{"compound": "reduced-density amorphous InGaZnO4 (ρ = 5.53 g cm⁻³)", "system": "O atom (bonded to 1 In, 1 Ga and 1 Zn; 2.48 Å from the defect) at an O vacancy holding one H (charge -1; as H on metal; the missing O was bonded to 1 In, 1 Ga and 2 Zn; nearest metals Ga at 1.9 Å, Zn at 2.0 Å, In at 2.2 Å, Zn at 2.7 Å and Ga at 3.5 Å)", "method": "HSE06 on r²SCAN geometries", "remark": "such values missed their lab check; a learned potential made the glass; it may ionize in a larger cell; metals trap two of the electrons, and in HSE06 such forms are almost never as stable as charge +1", "¹⁷O C_Q [MHz]": -4.00}